[MACE-MPA-0 (machine-learned potential)] ordered Sr0.75Ca0.25Ge in Cm: shear sound speed (polycrystalline) = 2.507 km/s, Θ_D (elastic) = 271.4 K
[DFT (PBEsol)] NaPS2 in Cc: shear sound speed (polycrystalline) = 1.887 km/s, Θ_D (elastic) = 223.1 K
[DFT (r2SCAN)] MgZnGeSe2S2 in C2: shear sound speed (polycrystalline) = 2.437 km/s, Θ_D (elastic) = 281.9 K
[HISS] ordered Hf0.5Zr0.5Zn in P4/mmm: shear sound speed (polycrystalline) = 2.610 km/s, Θ_D (elastic) = 329.4 K